Q: What does r²SCAN-D4//ωB97X-D3(BJ) give for the gas-phase dissociative ionization e⁻ + GaMe(OH)2 → Ga(OH)2 + CH3⁺ + 2 e⁻ (remark: not checked against measurements)?
A: The 0 K thermochemical threshold energy is 13.11 eV.

Q: What does r²SCAN+rVV10 give for the reaction GeH2* → Ge* + H2(g) (elimination from an adsorbed fragment; the group's H leaves with one of its own H atoms) bridging neighbouring atoms of two dimers in one row (Si and Si) on H/Si(001)-(2×1), H-covered everywhere but the reaction site (lateral cell area of 2.36 nm²) (remark: not checked against measurements)?
A: The activation energy Ea is 1.64 eV and the reverse activation energy from the adsorbed products is 0.99 eV.

Q: What does DFT (r2SCAN) give for MoN [Pnma]?
A: The mean Bader charge on molybdenum is 1.46 e and the mean Bader charge on nitrogen is -1.46 e.

Q: What does hybrid DFT (HSE06) give for a Ta-on-Si substitution in beta-Si3N4 [#176] (N↑ − N↓ equivalent to 0 μB at q = -1 and 1 μB at q = -2) (remark: the spin is unsure; such barriers missed their lab check, and real ones can be far lower)?
A: The height of the crossing point above the initial-state minimum in the configuration coordinate diagram, electron capture at q = -1 is 0.00 eV and the Marcus barrier height for electron trapping at the defect with charge -1 is 0.00 eV.

Task: estimate the r²SCAN+rVV10 result for the reaction Si-O + H2O → Si-OH + H-O of one molecule with one Si-O bond in amorphous MgSiO3 (at one 1.55 Å bond picked for a low transition state, with the attacked Si bonded to 4 O, and the leaving O to 1 Si and 1 Mg at an angle of 151° to the bond, at the transition state) (remark: a learned potential made the glass; other bonds change too; the attacked bond doesn't fully break).
Answer: net atomic charge on the attacked Si (Bader) 3.23 e, AIM charge on the departing oxygen atom -1.54 e, QTAIM charge of the molecule's O atom -1.37 e and net atomic charge of the transferred H from Bader analysis 0.66 e

Q: What does ωB97M-V/SMD//B3LYP-D4 with no outer waters give for the aqueous conversion of [Ag(C3H4N2)(H2O)2]⁺ (T-shaped, singlet, ligand bound by 1 ring N, protonated at ring N) to [Ag(C3H4N2)(H2O)]⁺ (linear, singlet, ligand bound by 1 ring N, protonated at ring N) (balanced by liquid water; ligand, in any protonation state: imidazole) (remark: not checked against measurements)?
A: The standard Gibbs energy change (ΔG°, 25 °C) is -7.9 kJ mol⁻¹.

Q: What does transition-state theory with Eckart tunneling on ωB97M-V//ωB97X-D3(BJ) give for the gas-phase abstraction Ru(EtCp)2 + CH3 → Ru(cyclo[C(CH2CH2)CHCHCHCH])(EtCp) + CH4 (remark: not checked against measurements)?
A: The log10 of the bimolecular rate constant in cm³/(molecule·s) at 100 °C (high-pressure limit) is -19.8, the log10 of the bimolecular rate constant in cm³/(molecule·s) at 200 °C (high-pressure limit) is -18.6, the log10 of the bimolecular rate constant in cm³/(molecule·s) at 300 °C (high-pressure limit) is -17.7 and the log10 of the bimolecular rate constant in cm³/(molecule·s) at 400 °C (high-pressure limit) is -17.0.

Task: estimate the r²SCAN+rVV10 result for a free-standing HfO2 slab (parent phase: monoclinic P21/c, orientation: (111), cation layers: 5) (O adatoms bound as peroxide, 1 per 49 Å² on each surface) (remark: not checked against measurements).
Answer: surface stress along the 7.26 Å cell edge (tensile positive) 2.38 N/m, tension-positive surface stress at right angles to the cell's 7.26 Å side 4.15 N/m and absolute value of the shear surface stress τxy with x parallel to the 7.26 Å lattice vector 0.34 N/m

Task: estimate the r²SCAN+rVV10 result for a Mo atom (in F5Mo; bonded to 5 F, and to O of the surface) of reacted MoF6 (split into F5Mo (on O and Ti) and F (on Ti)) on clean anatase-TiO2(101) slab (surface coverage 0.86 nm⁻²) (remark: other products may be lower).
Answer: minimum bond distance r_min(Mo–F) 1.81 Å, length of the longest molybdenum–fluorine bond 1.98 Å, length of the Mo-O bond to the substrate 1.73 Å and vertical offset Δz from the highest non-H atom of the pre-adsorption surface 1.9 Å

Task: estimate the ωB97X-D3(BJ) result for gaseous Mg(OAc)⁺ (singlet, cation of: (acetato)magnesium).
Answer: center–ligand internuclear distance R(Mg–O) 1.914 Å and θ(O–Mg–O) 70 °

Task: estimate the DFT (r2SCAN) result for an O atom (bonded to 2 In and 2 Zn; 3.20 Å from the defect) at an O vacancy (charge +2; the missing O was bonded to 1 In and 3 Zn; nearest metals Zn at 2.0 Å, In at 2.3 Å, Zn at 2.4 Å, Zn at 2.5 Å and In at 3.6 Å) in a-In–Ga–Zn–O with cation ratio In:Ga:Zn = 5:1:6 (remark: such values missed their lab check; a learned potential made the glass).
Answer: C_Q (e²qQ/h) of ¹⁷O -1.40 MHz and quadrupole asymmetry parameter η 0.80

Q: What does DFT (r2SCAN) give for ZrO2 + 18.8 at.% Sb (cation basis), orthorhombic Pbca, antipolar, with 4.69% of O sites empty to balance the dopant charge (stress-free, Zr26Sb6O61 SQS supercell, one configuration) (remark: not checked against measurements; a more distorted form of the stress-free antipolar phase is lower)?
A: The energy relative to the polar orthorhombic Pca2_1 phase is 29.9 meV per formula unit.